Simulation summary

## bare monoclinic HfO2(-111) slab, one impact of a neutral 50 eV Ne atom, normal incidence (θ = 0°), target point 0.1 Å from the highest Hf atom, passing 1.69 Å from O at top level and 0.10 Å from Hf 0.9 Å beneath the top, slab held at 0 K, depth below the uppermost host atom (negative values above it)
r²SCAN molecular dynamics results
remark: the pseudopotentials make the closest collision's repulsion too high; the total energy wasn't well conserved; one trajectory, not a mean
gain in potential energy (at 491.1 fs): 5.91 eV